Calculated properties

oxygen interstitial close to the amorphous Al2O3/amorphous SiO2 interface, 3.4 Å from interface 1 on the a-Al2O3 side, q = +1: 1 O + 1 Si neighbours, q = -2: 2 Si neighbours | TASK (remark: one site in one model; shallow levels aren't counted; includes a wider rearrangement of the stack; the defect moves or rebonds away from this site; its depth differs with its charge) | most stable defect charge state with the Fermi energy at the amorphous Al2O3 valence-band edge 1 e | thermodynamically stable charge state for EF at the a-Al2O3 CBM -2 e